Calculations on a film of P4/mmm TiAl(001) on Pnna GeAsSe(001) with r²SCAN+rVV10 with HSE06 band edges (remark: this method failed a lab check: a barrier's change between two metals on one substrate) yield an electron barrier of 1.12 eV and a hole barrier of 1.16 eV.

With r²SCAN+rVV10, we obtain for Pnma NdScO3(100) on P21/c La2Si2O7(011) a work of separation of 1.19 J/m², a shortest distance across of 2.08 Å and an interface dipole of 2.29 eV.

With r²SCAN+rVV10, we obtain for Cu(111) on a ZrO$_2$(111) (baddeleyite type) substrate (remark: this method failed a lab check: a work of adhesion's change between two substrates) a work of separation of 0.99 J/m², a work of adhesion (at most twice the metal's surface energy) of 0.99 J/m² and a contact angle of 118 degrees. When Cu on ZrO2 is measured, the work of adhesion is 0.65 J/m² (liquid metal).

Calculations on Pm$\bar{3}$m TmTl(111) with a Fm$\bar{3}$m Cu(111) overlayer with r²SCAN+rVV10 yield a work of separation of 2.32 J/m², a shortest distance across of 2.63 Å and a contact potential of 0.70 eV.